Simulation summary

aqueous-phase [Hg(C$_{3}$H$_{4}$N$_{2}$)(OH)(H$_{2}$O)]+, T-shaped, singlet, ligand bound by 1 ring N, protonated at ring N; ligand, in any protonation state: imidazole by B3LYP-D4/C-PCM with no outer waters => internuclear distance between the most positively charged H and the O bonded to it 0.970 angstrom, ZPVE 286.2 kJ/mol, coordination number of Hg 3
β-N$_{4}$Si$_{3}$, N on the Si site, total spin moment of 1 μB in the +2 charge state and 0 μB in the +1 charge state by r2SCAN (remark: a lower electronic state was found; one charge would lose its carrier to a band; such energies were too low in their lab check) => vertical photoluminescence energy for electron capture at charge +2 3.99 eV, vertical absorption energy for exciting a valence band electron to the defect at charge +2 1.00 eV
porous organosilicate glass (SiCOH) with a CH3:Si ratio of 2:3 (Si$_{27}$C$_{18}$O$_{45}$H$_{54}$ model), reaction Si-CH3 + H2 → Si-H + CH4 of one molecule with one Si-CH3 bond, single typical site: bond length 1.84 Å, Si under attack with 3 O and 1 C neighbors, departing C with 3 H and 1 Si neighbors and angles to the bond of 111°, 111° and 112° by rev-vdW-DF2 on r²SCAN+rVV10 geometries (remark: not checked against measurements; the glass is a bond-switching model) => ΔE(free molecule + empty glass → pre-reaction complex) -0.06 eV
second transition state in the aqueous oxidation of the Si-Si bond of Si(OH)-Si across the dimer of a nine-atom cage cut from Si(100) and capped with H (a cluster model of silicon) by H2O2, 3 further explicit waters, etchant at 1 mol/L, multistep oxidation; at this point: Si-O forms, Si-Si breaks, O-O breaks and 2 H transfers by B3LYP-D4/C-PCM => Si(central)–Si(leaving) bond length 2.555 angstrom, imaginary frequency magnitude 335 cm^-1